Simulation summary

formula  method  remark  activation enthalpy ΔH‡ at 298 K for the singlet pathway from isolated reactants [kJ/mol]
gas-phase silylation Ni(CH2CHCH2)Cp + SiH2Cl2 → Ni(SiHCl2)Cp + CH3CHCH2  r2SCAN-D4//ωB97X-D3(BJ)  not checked against measurements; the saddle lies below the separated products; part of the path wasn't followed, so the barrier may be higher  32.8